ordered Cd₀.₄Hg₀.₂Zn₀.₄S (010) (space group Cm), 7.9 Å slab by HSE06 => E_vac − E_VBM 6.53 eV
CaFNSr (112̄0) (space group R3m), 10.8 Å slab by HSE06 => E_vac − E_VBM 3.01 eV
AgMnSe₂ (112̄0) (space group R3m), 7.3 Å slab by HSE06 (remark: not the ground state) => E_vac − E_VBM 5.40 eV
ordered LiBr₀.₅I₀.₅ (010) (space group Cm), 6.5 Å slab by LDA => E_vac − E_VBM 6.51 eV
Ag₂Cl₆Zr (0001) (space group R3̄), 17.5 Å slab by TASK => E_vac − E_VBM 7.27 eV
IScTe, sulfur dopant on a tellurium site in a sheet, 1 out of 12 by HISS (remark: doubtful) => E_vac − E_VBM 6.04 eV
Bi₂SSe₂, neutral selenium vacancy (3-fold site) in a sheet, cell size N_atoms = 35 by LDA (remark: doubtful) => E_vac − E_VBM 5.95 eV
AuOP₂Y₂ (110) (space group C2/m), 7.7 Å slab by HSE06 => E_vac − E_VBM 3.68 eV
ordered Cd₀.₅Hg₀.₅S₀.₂₅Te₀.₇₅ (112̄0) (space group R3m), 11.2 Å slab by PBEsol => E_vac − E_VBM 5.17 eV
ordered Mg₀.₂Cd₀.₄Hg₀.₄Te (112̄0) (space group R3m), 9.2 Å slab by PBEsol => E_vac − E_VBM 5.21 eV
ordered Cd₀.₂₅Zn₀.₇₅Se₀.₅Te₀.₅ (112̄0) (space group R3m), 8.4 Å slab by PBEsol => E_vac − E_VBM 5.44 eV
GaAl2AsSb2 (space group I-4m2), (100) surface, 10.6 Å film by HSE06 => E_vac − E_VBM 5.14 eV